Simulation summary

| Compound | Symmetry | Case | Method | Remark | ΔE_f [eV] |
|---|---|---|---|---|---|
| tetragonal SrTiPd₆ | P4/mmm | neutral palladium vacancy (next to 8 Pd and 4 Sr), 32-atom supercell, referenced to the pure elements | r2SCAN+SOC | doubtful: it includes the strain energy of another functional's geometry | 0.54 |
| tetragonal LaScPd₆ | P4/mmm | neutral scandium-on-lanthanum antisite defect, 32-atom supercell, referenced to the pure elements | DFT-PBEsol | - | -0.20 |
| Pt2PdAl | P4/mbm | neutral Pd-on-Al antisite, 32-atom cell, from the pure elements | r2SCAN+SOC | doubtful: it includes the strain energy of another functional's geometry | 3.12 |
| orthorhombic PdTe₂ | Pnma | neutral carbon in an interstitial position, in the tellurium-rich limit, using a cell of 24 atoms | optB86b-vdW | doubtful: it includes the strain energy of another functional's geometry | 3.73 |
| Ca2AsI | R-3m | neutral F interstitial, 28-atom cell, from the pure elements | SevenNet-l3i5 (machine-learned potential) | - | -3.62 |
| GaAl6P3As4 | P-1 | neutral P vacancy (site 2 of 2), 28-atom cell, from the pure elements | DFT-PBEsol | - | 1.09 |
| orthorhombic V₆WMo | Amm2 | neutral hydrogen in an interstitial position, 32-atom supercell, referenced to the pure elements | DFT-r2SCAN | - | -0.24 |
| orthorhombic Ca₆Zn₅Sn | Immm | neutral carbon in an interstitial position, 24-atom supercell, referenced to the pure elements | PET-MAD-S 1.6 (machine-learned potential) | - | 0.97 |
| MgMnBi2S4Cl2 | C2/m | neutral Bi vacancy, 30-atom cell, from the pure elements | DFT-PBEsol | not the ground state | 1.51 |
| tetragonal La₂Pt₃Zn₄In | P4̄m2 | neutral indium-on-lanthanum antisite defect, 30-atom supercell, referenced to the pure elements | PET-MAD-S 1.6 (machine-learned potential) | - | 2.55 |
| orthorhombic WTiMo₂S₈ | Imm2 | neutral sulfur-on-molybdenum antisite defect, 24-atom supercell, referenced to the pure elements | HSE06+D3(BJ) | doubtful: it includes the strain energy of another functional's geometry | 6.13 |
| GaAlSb2 | C222 | neutral Sb vacancy (site 1 of 2), 24-atom cell, from the pure elements | r2SCAN+D3(BJ) | - | 3.57 |
| rhombohedral Ba₂Pt₆BSb | R3̄m | neutral barium self-interstitial, 30-atom supercell, referenced to the pure elements | DFT-PBEsol | - | 0.98 |
| rhombohedral GaGeSe | R3̄m | neutral germanium self-interstitial, 24-atom supercell, referenced to the pure elements | PET-OMat-S+D3(BJ) (machine-learned potential) | - | 1.89 |
| orthorhombic Ba₂PdAuAl₄ | Amm2 | neutral gold vacancy, 32-atom supercell, referenced to the pure elements | DFT-PBEsol | - | 2.50 |
| monoclinic BiSb₂GaTe₆ | Cm | neutral tellurium vacancy (site 4 of 6), 30-atom supercell, referenced to the pure elements | PET-OMAD-S (machine-learned potential) | doubtful: it includes the strain energy of another functional's geometry | 0.89 |
| orthorhombic RhCu₂Al₄ | Cmmm | neutral aluminum vacancy (12-fold site), 42-atom supercell, referenced to the pure elements | r2SCAN+D3(BJ)-ATM | doubtful | 2.07 |
| hexagonal Zr₆MnSn₂ | P6̄2m | neutral zirconium vacancy (14-fold site), 27-atom supercell, referenced to the pure elements | PET-OMat-S (machine-learned potential) | - | 2.84 |
| tetragonal Sn₂Ge₅Si₅ | P4̄m2 | neutral copper in an interstitial position, 48-atom supercell, referenced to the pure elements | DFT-PBEsol | - | 1.25 |
| Cd4SnS4Se | R3m | neutral Cd vacancy (site 1 of 4), 30-atom cell, from the pure elements | r2SCAN+SOC | doubtful: it includes the strain energy of another functional's geometry | 1.16 |
| tetragonal SrLaSi₄ | I4̄m2 | neutral strontium self-interstitial, 30-atom supercell, referenced to the pure elements | DFT-r2SCAN | - | 4.90 |
| HgIn2S4 | Fd-3m | neutral S vacancy, 28-atom cell, from the pure elements | r2SCAN+D4+SOC | - | 1.86 |
| monoclinic CaSnBr₄ | C2/m | neutral oxygen in an interstitial position, 36-atom supercell, referenced to the pure elements | DFT (LDA) | - | -0.04 |
| MoMnIr2 | P4/mmm | neutral Mo-on-Mn antisite, 32-atom cell, from the pure elements | r2SCAN-L | doubtful: it includes the strain energy of another functional's geometry | 0.47 |
| monoclinic TaWSi₄ | C2/m | neutral tantalum vacancy, 36-atom supercell, referenced to the pure elements | r2SCAN+SOC | doubtful: it includes the strain energy of another functional's geometry | 4.49 |
| tetragonal FePd₉Ag₂ | P4/mmm | neutral iron-on-silver antisite defect, 24-atom supercell, referenced to the pure elements | optPBE-vdW | doubtful: it includes the strain energy of another functional's geometry | -0.25 |
| Ni2InTe | Pbcm | neutral Te vacancy, 32-atom cell, from the pure elements | DFT-PBEsol | - | 2.69 |
| tetragonal Ti₃Ag₂ | I4/mmm | neutral titanium-on-silver antisite defect, in the silver-rich limit, using a cell of 25 atoms | r2SCAN+D3(BJ) | - | 0.86 |
| tetragonal Al₄AsSb₃ | I4̄2m | neutral arsenic self-interstitial, 32-atom supercell, referenced to the pure elements | DFT-PBEsol | - | 2.25 |
| monoclinic GeSi₇C₇Sn | Cm | neutral silicon vacancy (site 4 of 7), 48-atom supercell, referenced to the pure elements | DFT-r2SCAN | - | 1.29 |
| InGa3N4 | Pmm2 | neutral N vacancy (next to 2 Ga and 2 In), 32-atom cell, from the pure elements | DFT-HSE06 | doubtful: it includes the strain energy of another functional's geometry | 2.53 |
| trigonal In₇GaP₅As₃ | P3m1 | neutral phosphorus vacancy (site 3 of 5), 48-atom supercell, referenced to the pure elements | DFT-HSE06 | doubtful: it includes the strain energy of another functional's geometry | 3.00 |